Calculated properties

When Fe3Ga2Sn (space group No. 187) is calculated with r2SCAN meta-GGA, the mass density is 7.37 g/cc, the atomisation energy per atom is 3.89 eV per atom and the total density of states (TDOS) at E_F is 0.424 per eV per atom.
We ran r2SCAN meta-GGA on Lu3SiSe2 (space group No. 164) and found that its volume is 23.0 Å3/atom.
We ran r2SCAN meta-GGA on Zr4C3Cl2 (space group No. 164) and found that its volume is 16.3 Å3/atom.
We ran r2SCAN meta-GGA on K2Nb2MoSi6N12 (space group P-62m) and found that its volume is 11.5 Å3/atom.